Simulation summary

Ca$_2$Ga$_2$O$_5$ (010) covered by Nb$_3$Au (110) by r²SCAN+rVV10 with HSE06 band edges (remark: this method failed a lab check: a barrier's change between two metals on one substrate) -> electron barrier 1.12 eV, hole barrier 2.89 eV
ZnTiO$_3$ (10$\bar{1}$4) covered by Co (0001) by r²SCAN+rVV10 (remark: this method failed a lab check: a work of adhesion's change between two substrates) -> work of separation 1.46 J/m², work of adhesion (at most twice the metal's surface energy) 1.46 J/m², contact angle 115 degrees
I-42d CuGaSe2(110) on I-42d CuInS2(110) by r²SCAN+rVV10 with dielectric-dependent hybrid r²SCAN band edges (remark: this method missed its lab check) -> conduction offset (film less substrate) 0.38 eV
W$_5$Si$_3$/c-BN (001) metal-semiconductor junction by r2SCAN -> interface energy 3.98 J/m²